{"formula": "amorphous InGaZnO4 (cooled at 270 K/ps)", "case": "Ga atom (bonded to 4 O; 3.72 Å from the defect) at an O vacancy holding two H (charge 0; as two H on metals; the missing O was bonded to 2 In, 1 Ga and 1 Zn; nearest metals Ga at 1.8 Å, In at 2.2 Å, In at 2.3 Å, Zn at 2.3 Å and In at 3.6 Å)", "xc": "HSE06 on r²SCAN geometries", "remark": "such values missed their lab check; a learned potential made the glass", "⁷¹Ga QCC (C_Q) [MHz]": 12.2}